Formula	Space group	Case	Functional	Result
Ga4Al2PSb5	P3m1	+2.25% uniaxial strain along [1-100]	DFT (r2SCAN)	average transverse strain -0.468 %
Co4Pt5Cu	P4/mmm	+3% biaxial strain in the (001) plane, other dimensions held	GAM	theoretical bandgap energy 0.0 eV